DFT results

- a free-standing (112) film of 8 cation layers cut from tetragonal (P42/nmc) Hf0.5Zr0.5O2, indexed on a 3.6 × 3.6 × 5.2 Å cell, Hf and Zr in alternate planes, with 3 HCl taken up on each face per 37 Å² cell: r2SCAN+rVV10 (remark: not checked against measurements; it may have no barrier to the lower form; only metastable) average net cation charge from Bader analysis in cation layer 1 from the surface, mean of both surfaces 2.64 e, average net cation charge from Bader analysis in cation layer 2 from the surface, mean of both surfaces 2.65 e, average net cation charge from Bader analysis in cation layer 3 from the surface, mean of both surfaces 2.70 e, average net cation charge from Bader analysis in cation layer 4 from the surface, mean of both surfaces 2.68 e
- a free-standing (100) film of 8 cation layers cut from tetragonal (P42/nmc) HfO2, indexed on a 3.6 × 3.6 × 5.2 Å cell, with 2 H2O taken up on each face per 37 Å² cell: r2SCAN+rVV10 (remark: not checked against measurements) average net cation charge from Bader analysis in cation layer 1 from the surface, mean of both surfaces 2.64 e, average net cation charge from Bader analysis in cation layer 2 from the surface, mean of both surfaces 2.67 e, average net cation charge from Bader analysis in cation layer 3 from the surface, mean of both surfaces 2.67 e, average net cation charge from Bader analysis in cation layer 4 from the surface, mean of both surfaces 2.67 e